* Ga4SnSb2Se in I-42m: DFT (LDA) (remark: without LO-TO splitting) highest phonon wavenumber at q = 0 (without LO–TO splitting) 235 cm-1
* La2Zr2BiPb in Imma: DFT-HSE06 computed energy gap 0.00 eV
* ScAl3N4 in Amm2, (010) biaxial strain, ε = +2%: DFT-PBEsol V/N 11.7 Å³/atom
* TaAl3 in Pm-3m: OFR2 density of states within about 0.2 eV of the Fermi energy 0.515 states/eV per atom, Fermi-surface average of v_F 6.107 10⁵ m/s
* MgYPdAg in F-43m: SevenNet-0 (machine-learned potential) ΔH_f -0.55 eV per atom
* V3Ru in Cmcm: DFT-PBEsol density of states within about 0.2 eV of the Fermi energy 0.552 states/eV per atom
* CoIr3Sb4S4 in R3: DFT-PBEsol computed minimum direct band gap 1.183 eV
* SrCaO2 in P4/mmm, (1,1) superlattice: DFT-PBEsol V/N 15.3 Å³/atom
* AgIn3Sb2Te2 in P-4m2: GAM ΔH_f -0.15 eV per atom
* Cs3RbPd2Te4 in C2, under 2 GPa pressure: TASK computed energy gap 1.21 eV
* NbWO4 in P2/m: BEEF-vdW ΔH_f -1.88 eV per atom
* Hf3Ru2Ni in P4/mmm: r2SCAN+rVV10 ΔH_f -0.68 eV per atom
* Cu8Al in I4/mmm: EAM (force field) polycrystalline shear modulus in the Voigt-Reuss-Hill approximation 25.52 GPa, Hill Young's modulus E_H 70.45 GPa, single-crystal elastic constant C11 156.6 GPa, single-crystal elastic constant C12 54.48 GPa, single-crystal elastic constant C13 89.66 GPa, single-crystal elastic constant C33 107.1 GPa
* MgCdSn2P2As2 in P1, +3% uniaxial strain parallel to [100]: DFT-r2SCAN V/N 26.8 Å³/atom
* HfAu in P4/nmm, in the unit cell of TaAu: DFT-r2SCAN computed energy gap 0.00 eV
* CsCuF5 in Immm: DFT-PBEsol density of states within about 0.2 eV of the Fermi energy 0.103 states/eV per atom, polycrystalline shear modulus in the Voigt-Reuss-Hill approximation 12.32 GPa, Hill Young's modulus E_H 31.69 GPa, Poisson's ratio (Voigt–Reuss–Hill average) 0.286, longitudinal sound velocity v_l (polycrystalline) 3.107 km s⁻¹, isotropic aggregate V_S 1.701 km s⁻¹
* Hg4S3Se in I4/mmm: optB88-vdW computed energy gap 0.00 eV
* TaTi2N3 in P31m: DFT-HSE06 V/N 12.3 Å³/atom
* NbVN2 in Imm2, -1.2% uniaxial strain parallel to [001]: DFT-PBEsol lattice constant a 2.858 angstrom, lattice constant b 5.497 angstrom, c lattice constant 4.845 angstrom, crystal density 7.499 g/cc, ⟨d_NN⟩ 2.113 angstrom, shortest Nb–neighbor distance in the first coordination shell 2.112 angstrom
* V4Cr in R-3m, at 12 GPa: DFT-r2SCAN lattice constant a 4.079 angstrom, c lattice constant 12.65 angstrom, crystal density 6.988 g/cc, ⟨d_NN⟩ 2.471 angstrom, mean Cr-site bond distance (CN = 8) 2.481 angstrom
* Sr2Au2HfSe5 in C2/m: WC (remark: doubtful: it includes the strain energy of another functional's geometry) ΔH_f -1.12 eV per atom
* dizirconium carbide in C2/m: DFT-r2SCAN crystal density 6.206 g/cc, ⟨d_NN⟩ 2.299 angstrom, average distance from Zr to its 3 nearest neighbors 2.299 angstrom
* SrCdOTe in P63mc: DFT-PBEsol Debye temperature (elastic) 217.5 K
* Ru3Zn in P-6m2: MACE-MPA-0 (machine-learned potential) bulk modulus K 248 GPa
* MgHf3O4 in Pm-3m: DFT-r2SCAN density of states within about 0.2 eV of the Fermi energy 0.535 states/eV per atom
* In4GaAsSb4 in R3m, under 4.5 GPa pressure: DFT-PBEsol density of states within about 0.2 eV of the Fermi energy 0.039 states/eV per atom
* AlN in Fm-3m, -2.4% biaxial strain in the (001) plane: DFT-PBEsol strain energy per atom 16.31 meV per atom, mean in-plane normal stress in the tension-positive convention -13.88 GPa
* SrCaAuP in F-43m: DFT-HSE06 computed energy gap 0.80 eV
* Zr3Sb in Pmmn: DFT-HSE06 computed energy gap 0.00 eV
* AuAs in Cmcm: WC V/N 21.4 Å³/atom
* Ga2SbN2As in P3m1, in the unit cell of Ga2AlN2As: DFT-r2SCAN (remark: doubtful) isotropically averaged Drude plasma energy 3.526 eV, in-plane Drude plasma frequency 3.851 eV, ρ_0 × λ (∥ c) 28.36 10⁻¹⁶ Ω m²
* Ga4AlN3As2 in Imm2: DFT-PBEsol isotropic aggregate V_S 3.297 km s⁻¹, Debye temperature (elastic) 445.9 K